First-principles data

Task: estimate the r2SCAN meta-GGA result for B6O (space group Cmcm).
Answer: formation energy per atom -0.75 eV/atom

Task: estimate the r2SCAN meta-GGA result for Sc2Ga8Al (space group P4/mmm, no. 123).
Answer: formation energy per atom -0.31 eV/atom